DFT results

| Compound | Symmetry | experimental value | Functional | Result |
|---|---|---|---|---|
| GaAlSb2 | I-42d | - | r2SCAN | electron effective mass 0.17 electron masses |
| AgNO3 | R3c | - | HSE06 | calculated band gap 3.57 eV |
| trigonal strontium tantalum copper phosphide Sr2TaCu3P4 | P-3m1 | - | HSE06 | calculated band gap 0.00 eV |
| trigonal Al | P-3m1 | Al (fcc, Fm-3m): density 2.698 g/cm³ (298 K) | r2SCAN | density 2.79 g/cm³; energy above competing phases 15 meV/atom; states at Fermi level 0.37 per eV per atom |
| tetragonal thallium zinc fluoride Tl2ZnF4 | I4/mmm | - | r2SCAN | magnetic moment 0.00 μB per atom |
| orthorhombic zirconium germanide ZrGe | Cmcm | - | PBEsol, at 300 K with vibrations | volume at 300 K with vibrations by PBEsol 18.46 Å³ per atom |
| RbZrS2 | P63/mmc | - | r2SCAN | magnetic moment 0.00 μB per atom |
| orthorhombic Be2AlAsSe2 | Pmn2_1 | - | HSE06 | calculated least direct gap 2.02 eV |